Calculated properties

When ScHfAl2 (Cmmm) is calculated with r²SCAN, the per-atom electron population of the occupied Sc(3d) states is 1.9, the E$_F$-referenced center of mass of the occupied Sc 3d partial DOS is -1.64 eV, the per-atom electron population of the occupied Hf(5d) states is 3.2, the E$_F$-referenced center of mass of the occupied Hf 5d partial DOS is -1.95 eV, the per-atom electron population of the occupied Al(3p) states is 2.3 and the E$_F$-referenced center of mass of the occupied Al 3p partial DOS is -2.77 eV.